Simulation summary

Within r²SCAN, BaAg2SnS4 (I222) is found to have a Bader volume averaged over Ag sites of 22.0 Å³, a Bader volume averaged over Ba sites of 27.2 Å³, a Bader volume averaged over Sn sites of 17.4 Å³ and a Bader volume averaged over S sites of 28.6 Å³.
Sc3Ir7Si4 (No. 12) was studied in r²SCAN, where its atomic volume equals 15.2 Å3/atom.